DFT results

KLaNi₄P₄ (potassium lanthanum nickel phosphide) (P4/nmm) by r2SCAN => shear modulus 36 GPa, Young's modulus 92 GPa
FNa₅Nd₄O₁₆Si₄ (I-4) by r²SCAN, at 300 K with vibrations => volume at 300 K with vibrations by r2SCAN 13.18 Å³ per atom
ScPt2In (Fm-3m) by r2SCAN => net moment 0.00 μB per atom
CdInGeAsSeCl2 (P-3m1) by HSE06 => computed band gap 1.75 eV
Ba₄P₄Pt₃Si₁₆ (P-43n) by r²SCAN+rVV10 => volume 20.1 Å³ per atom
scheelite-type strontium molybdate(VI) (I4₁/a), element: Sr by r²SCAN+U, harmonic => root-mean-square displacement of Sr along one axis at 298 K by r2SCAN+U 0.086 Å
CdZnTe₂ (cadmium zinc telluride) (I-42d) by HSE06 => computed band gap 1.88 eV
TiWC2 (P63/mmc), (10-12) surface by r2SCAN => surface energy 2.83 J/m²